Calculated properties

With RPBE//rev-vdW-DF2, we obtain for the HCO adsorbate on Ru(10-15) precovered with acetylacetonate (acac) at an areal density of 1.8 nm⁻² (1.69 nm² cell, acac: acetylacetonate) (remark: the same calculation in rev-vdW-DF2 missed its lab check on clean surfaces; the clean surface's cell may differ in width) a change in adsorption energy relative to the clean surface (positive = weaker binding) of -0.04 eV.